compound  symmetry  system  functional  remark  ΔE_sub [eV]
scandium vanadate (ScVO4)  Cmcm  titanium incorporated on the vanadium sublattice, on 1 of 6 sublattice sites  DFT-PBEsol  -  1.24
In4Ga3AlSb8  Pm  zinc incorporated on the gallium sublattice (site 1 of 3), on 1 of 6 sublattice sites  hybrid DFT (HSE06)  doubtful: it includes the strain energy of another functional's geometry  0.51
Hf3STe5  P3m1  arsenic incorporated on the tellurium sublattice (site 5 of 5), on 1 of 20 sublattice sites  rVV10  -  0.93
GaAl3As3Sb  Amm2  tin incorporated on the aluminum sublattice (next to 2 As and 2 Sb), on 1 of 12 sublattice sites  hybrid DFT (HSE06)  doubtful: it includes the strain energy of another functional's geometry  1.82
MoAgCl6  R-3  tantalum incorporated on the molybdenum sublattice, on 1 of 4 sublattice sites  DFT (r2SCAN)  -  -3.27
Sc2VIr5B2  P4/mbm  carbon incorporated on the boron sublattice, on 1 of 8 sublattice sites  SevenNet-0 (machine-learned potential)  -  2.15
Ba2LaTaO6  R-3  zirconium incorporated on the barium sublattice, on 1 of 8 sublattice sites  DFT-PBEsol  -  2.96
rock salt yttrium mononitride  Fm-3m  silicon incorporated on the nitrogen sublattice, on 1 of 27 sublattice sites  DFT-PBEsol  -  5.82
Ca2Pd3Zn  R-3m  yttrium incorporated on the calcium sublattice, on 1 of 8 sublattice sites  hybrid DFT (HSE06)  -  -0.30
indium niobate (InNbO4)  C2/m  lutetium incorporated on the indium sublattice, on 1 of 6 sublattice sites  MACE-MPA-0 (machine-learned potential)  -  -5.56
K2Li2SSe  P4mm  nitrogen incorporated on the sulfur sublattice, on 1 of 4 sublattice sites  rMS-RPBEl  doubtful: it includes the strain energy of another functional's geometry  5.08
Cd2HgSe2Te  Cm  chlorine incorporated on the selenium sublattice (next to 2 Cd and 2 Hg), on 1 of 12 sublattice sites  PET-OMat-S (machine-learned potential)  -  -0.72
Mn2CoSn  F-43m  Ti substituting for Mn (next to 4 Mn and 4 Sn), 1 in 16  MACE-MPA-0 (machine-learned potential)  -  -0.40
magnesium silicide (Mg2Si)  Fm-3m  palladium incorporated on the magnesium sublattice, on 1 of 32 sublattice sites  r2SCAN+rVV10  doubtful: it includes the strain energy of another functional's geometry  0.67
YRh4Ga6  P-6m2  Au substituting for Rh (10-fold site), 1 in 12  hybrid DFT (HSE06)  -  0.86
LaPtSn2  P21/m  aluminum incorporated on the tin sublattice (site 1 of 3), on 1 of 16 sublattice sites  optB88-vdW  -  -0.54